Computed values

crystal; symmetry; system; theory; remark; result; experiment
orthorhombic Sc3Mn2PdGe3 (010); Amm2; film thickness 22.5 Å; HSE03; not the ground state; calculated band gap 0.00 eV; -
Pb4SnS2Se3; R-3m; (11-20) surface, 8.5 Å film; DFT-r2SCAN; -; ionization energy 4.50 eV; -
Hf3ZrCo2; Pmc21; -; DFT-r2SCAN; -; Debye temperature from elastic constants 252.1 K; -
monoclinic Zn4SSe3; Cm; -; GW (G0W0 from PBE); -; calculated band gap 2.45 eV; -
orthorhombic TiRh (010); Cmcm; film thickness 9.3 Å; DFT-r2SCAN; -; calculated band gap 0.00 eV; bulk TiRh (phase not stated): band gap 0 eV (a metal, no gap)
tetragonal Ag2GaBS4; I-4; -; PET-MAD-S 1.6 (machine-learned potential); -; bulk modulus B0 73 GPa; -
In3GaAl4As8; Pm; -; DD-r2SCANH; -; "calculated widest gap in the density of states around EF 1.726 eV; calculated HOMO-LUMO energy gap ΔEHL 1.726 eV"; -
Sc3Ru2Al; P4/mmm; (101) surface, 12.3 Å film; HLE17; -; density of states within about 0.2 eV of the Fermi energy 0.666 states/eV per atom; -
hexagonal Hf4AlC2Se (11-20); P-6m2; film thickness 8.3 Å; r2SCAN+SOC; -; WF 3.42 eV; -
tetragonal CaNi2SiAs; I4mm; Ga_{As}, on 1 of 5 sublattice sites; DFT-r2SCAN; -; density of states within about 0.4 eV of the Fermi energy 0.582 states/eV per atom; -
CoNi2Cu; P4/mmm; -; DFT-r2SCAN; -; "polycrystalline longitudinal elastic wave velocity vl 5.822 km s⁻¹; vt (polycrystal) 3.039 km s⁻¹; Debye temperature from elastic constants 458.5 K"; -
tetragonal Fe2TlS2 (100); I4/mmm; film thickness 5.4 Å; BEEF-vdW; doubtful; WF 4.28 eV; -
trigonal Nb2Mo2S7Se; P3m1; -; vdW-DF; -; density of states within about 0.4 eV of the Fermi energy 0.374 states/eV per atom; -
orthorhombic La2Pd4InAl3; C222; neutral V_{Pd} (site 2 of 3), 30-atom simulation cell; r2SCAN-L; -; density of states within about 0.4 eV of the Fermi energy 0.631 states/eV per atom; -
orthorhombic Zr3Ir2NiZnAl2 (010); Amm2; film thickness 12.2 Å; DFT-r2SCAN; -; density of states within about 0.2 eV of the Fermi energy 0.634 states/eV per atom; -
rhombohedral Mg2RhBiO6; R3; neutral Bi_{Mg} (site 2 of 2), 40-atom supercell, referenced to the pure elements; DFT-HSE06; doubtful: it includes the strain energy of another functional's geometry; formation enthalpy 5.29 eV; -
monoclinic PtPd6Au2; C2/m; neutral V_{Au}, 36-atom supercell, referenced to the pure elements; DFT-HSE06; doubtful: it includes the strain energy of another functional's geometry; formation enthalpy 1.43 eV; -
UCu2Ge2; I4/mmm; (100) surface, 7.9 Å film; PBEsol+SOC; -; net spin moment 0.49 μB per atom; -
BaLaS2F; P4/nmm; (100) surface, 8.3 Å film; DFT-HSE06; -; E_vac − E_CBM 3.23 eV; -
HfZrTa4Mo2C6; Pm; -; N12; doubtful: it includes the strain energy of another functional's geometry; formation energy per atom -0.53 eV per atom; -
monoclinic Au2Cu3InSn6; Cm; neutral V_{Sn} (next to 4 Cu), 36-atom simulation cell; r2SCAN+D3(BJ)-ATM; -; density of states within about 0.4 eV of the Fermi energy 0.372 states/eV per atom; -
hexagonal TaMo2CN2; P-6m2; neutral V_{N}, 24-atom simulation cell; PBEsol+DMFT; -; "largest persistent d-electron local moment in the paramagnet 0.177 μB; highest instantaneous on-site magnetic moment of the d electrons 1.723 μB"; -
MnFeB2; Amm2; (010) surface, 7.2 Å film; r2SCAN+rVV10; -; specific surface energy 3.63 J m-2; -
In6Ga3BP4As6; C2; -; DFT-r2SCAN; -; formation energy per atom -0.30 eV per atom; -